[r²SCAN] Cu8Si (I4/mmm), (100) surface, 15.0 Å film: mean distance to the closest neighbouring atom = 2.459 Å, distance between the top and bottom atomic planes of the slab = 13.60 Å, minimum atomic pair distance r_min = 2.412 Å
[PBE0] Cd2 Hg3 S6 Zn1 (P3m1), arsenic dopant on a sulfur site (site 5 of 6), site fraction 1/24 (remark: doubtful: the run may have ended in a false, metastable or unconverged electronic or spin state): calculated largest spacing between adjacent energy levels near the Fermi level = 0.835 eV, total spin magnetic moment of the cell = 0.000 Bohr magnetons, maximum local spin moment = 0.000 Bohr magnetons
[rVV10] Hf3 S8 Ti1 (R-3m) (remark: without LO-TO splitting): ω_max(Γ) = 329 cm^-1
[rVV10] Ac1 Br1 F1 I1 (R3m): Hill-averaged shear modulus GH = 13.99 GPa, VRH Young's modulus = 36.03 GPa, elastic stiffness constant C11 = 78.67 GPa, elastic stiffness constant C12 = 33.27 GPa, elastic stiffness constant C13 = 11.83 GPa
[r2SCAN+D4] (100) Cd1 Hg4 Se4 Te1 surface (I-4m2), 8.8 Å thick film: electron affinity (EA) = 4.6 eV
[MS-PBEl] Na2 Ni1 O3 (C2/m): atomic volume = 10 Å^3/atom
[HSE06] Na2RaSnSe4 (I-42m): electron effective mass m* = 0.25 m₀
[r²SCAN] ZrSi2 (zirconium disilicide) (P2_1/m): bulk modulus = 130 GPa
[r2SCAN+SOC] (11-20) C2 Nb4 S1 Sn1 surface (P-6m2), 8.1 Å thick film: calculated energy gap = 0.0 eV
[PET-MAD-S 1.6 (machine-learned potential)] Au2 Nb1 (P6/mmm), aluminum dopant on a niobium site, site fraction 1/9: ΔE_sub = 0.1 eV
[PBEsol] (001) O4 Ti1 V1 surface (Pmma), 9.4 Å thick film: surface energy = 1.3 J/m^2
[PBEsol] Hf2RuAl3 (P63/mmc) (remark: without LO-TO splitting): ω_max(Γ) = 498 cm^-1